Computed values

According to HSE06 at r2SCAN's lattice, Cd<sub>In</sub>-O<sub>P</sub> in InP (charge 0, C3v symmetry, local vibrational mode: the highest of 2, 2-fold degenerate) (remark: the structure may be metastable in r2SCAN) has a vibrational wavenumber in the harmonic approximation using a cell with 64 sites and a single k point of 400 1/cm. At the DFT-HSE06 level, F<sub>O</sub>-V<sub>O</sub> in alpha-Al<sub>2</sub>O<sub>3</sub> [R-3c, #167] (lowest-energy configuration for each charge state) (remark: the supercell may bias an open shell's anisotropy; not checked against measurements) shows an algebraically smallest eigenvalue of P<sub>ij</sub>, the elastic dipole tensor, in the 0 charge state (positive if the crystal expands) of -1.1 eV, an intermediate principal elastic dipole component, charge 0 (sign convention: positive = expansive) of 3.7 eV and a P<sub>1</sub> in the 0 charge state (elastic dipole principal values ordered P<sub>1</sub> ≥ P<sub>2</sub> ≥ P<sub>3</sub>, positive for dilatation of the crystal) of 16.4 eV. At the HSE06 ΔSCF on r2SCAN+rVV10 geometries level, an S atom (bonded to 2 H, and to Hf of the surface; donating an H bond to O) of intact adsorbed H2S on clean monoclinic HfO<sub>2</sub>(-111) surface (surface concentration Γ = 0.76 nm⁻²) (remark: not checked against measurements; at best metastable, as a reacted form is lower) shows an E<sub>B</sub>(S 2p3/2) − E<sub>B</sub>(S 2p3/2 of S bonded to 2 H in gas-phase H<sub>2</sub>S) of -1.30 eV. According to rev-vdW-DF2//r2SCAN+rVV10, the etch step *ReBr + *Br → ReBr2(g) (the Re is an adatom, and takes Br from the terrace) on Re(0001) whose terrace holds 3.8 Br atoms per nm² (1.05 nm² surface cell) (remark: not checked against measurements; a higher saddle may lie on the way; the open-shell product is less sure) has an effective activation energy E<sub>a</sub>,eff (largest uphill climb from any state to a later one, desorption included) of 6.36 eV. At the DFT-r2SCAN level, an unsaturated Si bond (backing atoms Ge, Ge, O) in the vicinity of the boundary between HfO<sub>2</sub>/SiO<sub>2</sub> and Si<sub>0.75</sub>Ge<sub>0.25</sub>(001) constrained to the Si in-plane lattice parameter (0.4 Å into the Si0.75Ge0.25 from interface 4, the lower (001) face of Si0.75Ge0.25 against SiO2, total charge 0, reaction: Si• + H2O → Si-OH + H) (remark: one path at one site in one model; the released atom ends up bonded, not free; not checked against measurements) shows an E<sub>TS</sub> − E<sub>IS</sub> of 1.77 eV. At the optB88-vdW//rev-vdW-DF2 level, AlI adsorbed on Mo(111) (remark: the same calculation in rev-vdW-DF2 missed its lab check) shows a binding energy to the surface (negative if bound) of -3.71 eV and a formation energy E<sub>f</sub> with respect to solid aluminum and gaseous HI and H<sub>2</sub> of -3.39 eV. According to harmonic transition-state theory on optB88-vdW//rev-vdW-DF2, the reaction between surface-bound CoCl<sub>2</sub> and Al that leaves AlCl and CoCl adsorbed on a CoAl(110) surface terminated by both aluminum and cobalt (remark: the same calculation in rev-vdW-DF2 missed its lab check on barriers; the saddle is only one stage's, and another may be higher; a lower minimum lies just before the saddle; DFT didn't follow the whole path) has a log10 of the forward rate coefficient in s⁻¹ per surface site at 200 °C, for unit coverages of the reactants of 12.5, a log10 of the forward rate coefficient in s⁻¹ per surface site at 300 °C, for unit coverages of the reactants of 12.6 and a log10 of the forward rate coefficient in s⁻¹ per surface site at 400 °C, for unit coverages of the reactants of 12.6. At the ωB97M-V//ωB97X-D3(BJ) level, the gas-phase dissociative electron attachment e⁻ + TiCp(OH) → Ti(OH) + Cp⁻ (remark: not checked against measurements; a ground state's spin is unsure) shows a thermochemical threshold E<sub>th</sub>(0 K) of 2.75 eV. According to r2SCAN+SOC, C15 YRh<sub>2</sub> (geometry optimized at the r²SCAN level) has a ρ₀λ figure of merit in the constant-mean-free-path approximation of 16.8 ×10⁻¹⁶ Ω m². According to DFT-r2SCAN, an O atom (bonded to 1 In, 1 Ga and 1 Zn; 2.38 Å from the defect) at an O vacancy (charge 0; the missing O was bonded to 2 In and 2 Ga; nearest metals Ga at 1.7 Å, In at 1.8 Å, In at 2.4 Å, Ga at 2.5 Å and In at 3.3 Å) in InGaZnO<sub>4</sub> in a low-density amorphous state at 5.53 g/cm³ (remark: not checked against measurements; a learned potential made the glass; with the core hole its sign may differ) has an initial-state O 1s core-level binding energy shift relative to the O average in the defect-free film of 0.23 eV and an initial-state chemical shift of the O 1s XPS binding energy from the same atom's defect-free value of 0.25 eV. At the scalar-relativistic ωB97M-V level, a neutral Na atom interacting with a neutral Cl atom in vacuum (head-on approach along the lowest potential curve found, at the stated c.m. energy) (remark: not checked against measurements) shows a minimum approach distance at an energy of 1 eV of 1.642 angstrom, a minimum approach distance at an energy of 3 eV of 1.566 angstrom, a minimum approach distance at an energy of 10 eV of 1.392 angstrom, a minimum approach distance at an energy of 30 eV of 1.120 angstrom, a minimum approach distance at an energy of 100 eV of 0.811 angstrom and a minimum approach distance at an energy of 300 eV of 0.595 angstrom. According to RPBE + transition-state theory with r2SCAN vibrations, ScSi [Cmcm, #63] (off-stoichiometric, +0.2 at.% Si) (remark: the same calculation in r2SCAN missed its lab check on diffusion in compounds; a lower path may exist) has an E<sub>a</sub>(Sc, ∥ c, 300 °C) for net transport, non-tracer of 2.00 eV, a log₁₀ of the c-axis Sc diffusivity for net mass transport (not the tracer diffusivity) in cm²/s at 100 °C of -32.5, a log₁₀ of the c-axis Sc diffusivity for net mass transport (not the tracer diffusivity) in cm²/s at 300 °C of -23.1 and a log₁₀ of the c-axis Sc diffusivity for net mass transport (not the tracer diffusivity) in cm²/s at 400 °C of -20.5. At the HSE06-D3(BJ)//r2SCAN+rVV10 with a ωB97M-V cluster correction level, the etch step (*Ge)3GeF + HF(g) → (*Ge)2GeF2 + *GeH (HF breaking the Ge-Ge back bond) on Ge(111):F (1 F per top Ge) (1.25 nm² surface cell) (remark: r2SCAN+rVV10 missed its lab check on barriers; a structure isn't fully relaxed) shows a ΔE‡ measured from the separated reactants of 1.81 eV. At the DFT-HSE06 level, Re on Ti's site in anatase TiO2 [I41/amd] shows a no-phonon line energy for hole trapping by the defect in charge state +2 of 2.36 eV, a Franck-Condon shift d<sub>FC</sub> for capture of a hole by a center of charge +2 of 0.99 eV, a mean phonon energy E<sub>ph</sub> for capture of a hole by the +2 charge state of 81 meV, a lower-bound Huang-Rhys factor for capture of a hole by the defect with charge +2 of 12.1, a classical energy barrier for hole capture by multiphonon emission at charge +2 of 0.48 eV and an emission peak energy for radiative hole capture in charge state +2 of 1.38 eV. At the B2GP-PLYP-D3(BJ)//ωB97X-D3(BJ) level, the gas-phase dissociative electron attachment e⁻ + MoO2F2 → MoOF2⁻ + O (remark: not checked against measurements) shows a thermochemical threshold E<sub>th</sub>(0 K) of 4.96 eV. At the HISS level, a Si dangling bond (backed by three C) with added F near the interface of SiO2 on 4H-SiC(11-20) (0.8 Å into the 4H-SiC from interface 1) (remark: one site in one model; the site was built around H, so may be tight; a lower structure may be missing; not checked against measurements) shows an energy of the passivation reaction with atoms taken from or returned to F<sub>2</sub> molecules, for a Fermi level in the middle of the 4H-SiC band gap (negative when exothermic) of -5.77 eV and a passivation reaction energy (negative if exothermic) from HF, releasing 1/2 H2 (Fermi level at mid-gap of 4H-SiC) of -2.73 eV. At the r2SCAN+rVV10 level, benzene adsorbed on amorphous Si3N4 with 4.3 NH2 and 4.3 NH per nm² (molecular adsorption, coverage 0.86 nm⁻²) (remark: one small patch, and a learned potential made the glass; the surface is metastable, as it has a lower form) shows a deformation energy of the substrate of 0.02 eV, an adsorbate distortion energy of 0.00 eV, an adsorbate-slab interaction energy, excluding deformation energies of -0.55 eV and a non-local van der Waals contribution to the adsorption energy of -0.31 eV. According to RPBE-D3//r2SCAN+rVV10, SiH3(NMe2) adsorbed on bare wurtzite ZnO(10-10) (coverage 0.75 per nm², reacted: split into SiC2H8N (on O and Zn) and H (on Zn), 1 Si-H bond opened) (remark: not checked against measurements; other products may be lower) has a reaction energy for chemisorption from the gas, with reaction at the surface (negative = exothermic) of -2.61 eV. At the CCSD(T)//ωB97X-D3(BJ) level, the gas-phase ion-pair formation e⁻ + Hdmae → dmae⁺ (rearranged) + H⁻ + e⁻ (parent molecule: 2-dimethylaminoethanol, dmae: 2-dimethylaminoethoxyl radical) (remark: not checked against measurements) shows a thermochemical threshold E<sub>th</sub>(0 K) of 8.53 eV. At the DFT-PBEsol level, Ag_4 on clean Si(100)-p(2×2) with buckled dimers (lowest total energy among the structures sampled, no cluster-surface reaction) (remark: the same calculation in r2SCAN+rVV10 missed its lab check; may include a change of the surface itself) shows an island binding energy per atom with respect to well-separated adatoms (> 0 if bound) of 0.26 eV and a single-atom removal energy, referenced to an isolated adatom on the surface of 0.68 eV. According to r2SCAN+rVV10//rev-vdW-DF2, the (111) surface plane of NiSi<sub>2</sub> [Fm-3m, #225] (outer planes as cut: Ni/Si/Si/Ni at depths of 0.0/0.8/2.4/3.1 Å) (remark: not checked against measurements) has an E<sub>surf</sub> (at mid-range chemical potentials) of 2.34 J/m^2. At the r2SCAN+rVV10 level, the reaction O-H* + SiMe3(NMe2) → O-SiMe3* + HNMe2 (first ligand exchange) on hydroxylated monoclinic ZrO2(-111), with 2.3 terminal OH, 2.3 bridging OH and 2.3 H2O per nm² (1.33 nm² supercell) shows a zero-point vibrational energy (ZPVE) correction to the barrier from the adsorbed state of 0.02 eV, a ΔE<sub>ZPE</sub> of the TS, referenced to infinitely separated reactants of 0.02 eV, a ZPE correction to the pre-reaction adsorption energy of 0.00 eV and a change in zero-point energy from isolated reactants to isolated products of 0.02 eV. According to RPBE on r2SCAN geometries, Y on Ir's site at the intrinsic stacking fault on (111) in Ir [Fm-3m, #225] (remark: not checked against measurements) has a ΔE<sub>seg</sub> (site adjacent to the fault plane, nearest position, negative = segregation favored) of -0.388 eV. According to r2SCAN on HSE06 geometries, La<sub>Hf</sub> in ordered Hf<sub>0.5</sub>Zr<sub>0.5</sub>O<sub>2</sub> [Pc, #7] (polar orthorhombic phase, alternating Hf/Zr (001) layers, charge state 0, S = 1/2, approximately C1 symmetry) (remark: a lower, rearranged state exists; the defect's images may have set the spin's place) has a total spin-up minus spin-down population of the Hf atoms of -0.03 electrons, a total spin-up minus spin-down population of the La atoms of 0.01 electrons, a total spin-up minus spin-down population of the O atoms of 1.03 electrons and a total spin-up minus spin-down population of the Zr atoms of -0.01 electrons.